Calculated properties

1. C6H2B2Cl2Te4 (space group P-1), at 2 GPa: DD-RSH-CAM calculated bandgap energy 3.01 eV
2. MoSiGe (space group P3212): HSE06 hybrid DFT calculated lowest direct bandgap 0.966 eV
3. C5H14ClN3 (space group P21/c), at 6 GPa: HSE06+D3 longest Cl–X distance (X = first-shell neighbor) 2.219 Å, volume strain ε_V -20.82 %
4. Sn2GePb (space group P-6m2), under biaxial strain of +1.6% in the (10-10) plane: r2SCAN meta-GGA volume 34.2 A^3/atom
5. V5Ge3 (space group P63/mcm): GGA-PBEsol magnetic moment per atom 0.10 Bohr magnetons per atom
6. manganese silicide Mn3Si (space group Pm-3n), 8 GPa: PBEsol+DMFT maximum long-time d-shell magnetic moment in the paramagnetic phase 0.647 μ_B, instantaneous d-shell moment (maximum over sites) 2.023 μ_B, mass enhancement m*/m 1.729
7. PdSiS2Te (space group C2/m): r2SCAN+rVV10 volume 23.5 A^3/atom
8. Hf2TeSH2Br2 (space group Pm): DD-RSH-CAM calculated bandgap energy 2.42 eV